rev-vdW-DF2 predicts that the band of the rock of CH3 bonded to N (mixed with the rock of CH3 bonded to C; the lower in wavenumber of 2 such; 5 modes per cell) at the reacting site after the step N-H* + Hf(NEtMe)4 → N-Hf(NEtMe)3* + HNEtMe on NH2-terminated α-cristobalite SiO2(101) (4.9 NH2/nm²) (1.6 nm² surface cell) (remark: such values missed their lab check in r2SCAN+rVV10; one of several forms of this termination; the product may have lower forms) has a mean harmonic wavenumber weighted by IR intensity of 1074 cm⁻¹.

rev-vdW-DF2 gives the band of the umbrella of CH3 bonded to Si (3 modes per cell) at the reacting site after the step SiMe3(NMe2) → SiMe3* + NMe2* on bare buckled-dimer Si(100)-p(2×2) surface (1.2 nm² surface cell) (remark: the product may have lower forms) a mean harmonic wavenumber weighted by IR intensity of 1217 cm⁻¹.